When Hg substituting for Zn in ScAuZnIn (F-43m) (1 in 8) is calculated with DFT-HSE06, the electronic density of states near the Fermi level (within about 0.4 eV) is 0.284 states/eV per atom. When Co₂YSiP (I4mm) is calculated with HSEsol, the electronic density of states near the Fermi level (within about 0.4 eV) is 0.291 states/eV per atom, the near-EF spin polarization is 6.59 % and the maximum atom-resolved spin moment is 0.912 Bohr magnetons. When Pt₄Hf₃Si₄ (C2/m) is calculated with BEEF-vdW, the electronic density of states near the Fermi level (within about 0.4 eV) is 0.318 states/eV per atom. We ran DFT-r2SCAN on As substituting for Si in Co2AlSi2 (P-3m1) (1 in 18) and found that its electronic density of states near the Fermi level (within about 0.4 eV) is 0.300 states/eV per atom. We ran DFT-HSE06 on a neutral vacant Sn site (Va_Sn) (site 2 of 5) in Sn₅Ge₉Si₂ (Cm) (calculated in a cell of 48 atoms) and found that its electronic density of states near the Fermi level (within about 0.4 eV) is 0.136 states/eV per atom. When Os₄YLa (F-43m) is calculated with DFT-PBEsol, the electronic density of states near the Fermi level (within about 0.4 eV) is 1.105 states/eV per atom. When Hf₆C₃O₂ (C2/m) is calculated with DFT-HSE06, the electronic density of states near the Fermi level (within about 0.4 eV) is 0.231 states/eV per atom. When a neutral vacant Mg site (Va_Mg) (site 1 of 3) in AlAg₆Mg₅ (C2/m) (calculated in a cell of 24 atoms) is calculated with HISS, the electronic density of states near the Fermi level (within about 0.4 eV) is 0.227 states/eV per atom. We ran optB88-vdW on substitutional Pd on the Ag site (Pd_Ag) (next to 9 Ag and 3 Al) in Al₂Cu₃Ag₂ (P3m1) (dopant: Pd, 25%) and found that its electronic density of states near the Fermi level (within about 0.4 eV) is 0.282 states/eV per atom. We ran DFT-HSE06 on Pb₂Pd (I4/mcm) and found that its electronic density of states near the Fermi level (within about 0.4 eV) is 0.391 states/eV per atom, its shear modulus (VRH average) is 21.96 GPa, its Young's modulus (Voigt–Reuss–Hill average) is 59.89 GPa, its single-crystal elastic constant C11 is 112.8 GPa, its single-crystal elastic constant C12 is 56.78 GPa and its single-crystal elastic constant C13 is 50.87 GPa. When substitutional W on the Ti site (W_Ti) in cubic titanium trialuminide (dopant: W, 25%) is calculated with DFT-PBEsol, the electronic density of states near the Fermi level (within about 0.4 eV) is 0.652 states/eV per atom. We ran HSEsol on Na substituting for Ti in Ti2Ag (I4/mmm) (1 in 18) and found that its electronic density of states near the Fermi level (within about 0.4 eV) is 0.426 states/eV per atom. We ran r2SCAN+rVV10 on a neutral vacant Rh site (Va_Rh) in In₂Cu₂NiRhZr₂ (P-4m2) (calculated in a cell of 32 atoms) and found that its electronic density of states near the Fermi level (within about 0.4 eV) is 0.531 states/eV per atom. We ran r2SCAN+D3(BJ)-ATM on substitutional Cl on the S site (Cl_S) (next to 3 Cu and 1 Ge) in copper germanium sulfide (Imm2) (1 out of 15) and found that its electronic density of states near the Fermi level (within about 0.4 eV) is 0.217 states/eV per atom. We ran r2SCAN+SOC on substitutional In on the Mg site (In_Mg) in Ti₃MgC (Pm-3m) (1 out of 8) and found that its electronic density of states near the Fermi level (within about 0.4 eV) is 0.582 states/eV per atom. When WNbSe₄ (Cm) is calculated with LAK, the electronic density of states near the Fermi level (within about 0.4 eV) is 0.391 states/eV per atom. We ran r2SCAN+SOC on MoSi5C6 (P3m1) and found that its electronic density of states near the Fermi level (within about 0.4 eV) is 0.170 states/eV per atom. When V3Al (Pm-3n) is calculated with rMS-RPBEl, the electronic density of states near the Fermi level (within about 0.4 eV) is 1.440 states/eV per atom. We ran DFT-r2SCAN on a neutral vacant Sn site (Va_Sn) in Bi₂SnCd (I-42d) (calculated in a cell of 32 atoms) and found that its electronic density of states near the Fermi level (within about 0.4 eV) is 0.444 states/eV per atom. When a neutral In-on-Ir antisite (9-fold site) in Ir5In2Sn5 (I4mm) (36-atom cell) is calculated with DFT-PBEsol, the electronic density of states near the Fermi level (within about 0.4 eV) is 0.387 states/eV per atom. We ran HISS on Hf₅C₄N (C2/m) and found that its electronic density of states near the Fermi level (within about 0.4 eV) is 0.112 states/eV per atom. We ran DFT-PBEsol on Ni₁₂Co₂Mn (C2/m) and found that its electronic density of states near the Fermi level (within about 0.4 eV) is 1.438 states/eV per atom, its near-EF spin polarization is -46.44 %, its maximum atom-resolved spin moment is 2.719 Bohr magnetons and its energy relative to the composition-weighted average of CoNi₄ and MnNi₄ in their R-3m forms is 1.274 meV atom⁻¹. We ran HSE12s on BaMgIn2Ga2 (P-3m1) and found that its electronic density of states near the Fermi level (within about 0.4 eV) is 0.430 states/eV per atom. When Nb substituting for Hf in HfCrPt6 (P4/mmm) (1 in 4) is calculated with DFT-PBEsol, the electronic density of states near the Fermi level (within about 0.4 eV) is 0.842 states/eV per atom, the near-EF spin polarization is 55.28 %, the M_tot per cell is 12.14 Bohr magnetons and the maximum atom-resolved spin moment is 3.067 Bohr magnetons.